* BaZrN2(001)/Bi2O2Te(103) interface: r2SCAN+rVV10 with HSE06 band edges conduction-band edge of BaZrN2 above that of Bi2O2Te 1.78 eV
* 3R-MoSeS (space group R3m), point defect V_S: HSE06 (2−/−) CTL above the VBM 1.24 eV, (2−/−) CTL below the CBM 0.14 eV
* Mg2 N3 V1 (space group Cmc21): r2SCAN electron polaron effective mass 2.1 m_0, hole-polaron mass m_pol 2.5 m_0
* non-crystalline Fe70Nb6B24: r2SCAN (remark: a learned potential made the glass; the density missed its lab check) Young's modulus (Y) 169.242 GPa, mean coordination by solid-angle shells 12.010, mean bond length by solid-angle shells 2.477 Å
* Sc3Pt2AuIn3 (space group P-62m): r2SCAN main component V_zz of the EFG tensor at Pt 38.1 ×10²¹ V/m², EFG asymmetry (Pt) 0.00
* Mg4 Mn1 Te5 (space group I-4): r2SCAN+rVV10 rms vibrational amplitude of magnesium in the c direction at 298 K 0.143 Å, √⟨u_⊥c²⟩ of Mg at 298 K 0.142 Å, rms vibrational amplitude of manganese in the c direction at 298 K 0.140 Å, √⟨u_⊥c²⟩ of Mn at 298 K 0.139 Å, rms vibrational amplitude of tellurium in the c direction at 298 K 0.131 Å, √⟨u_⊥c²⟩ of Te at 298 K 0.130 Å
* Cr4 Mg1 Se8 (space group F-43m): r2SCAN universal elastic anisotropy (A_U) 0.43
* B3 Ga2 Li2 O9 Rb1 (space group P2/c), temp. 600 K: r2SCAN median lifetime of heat-carrying phonons 1.7 ps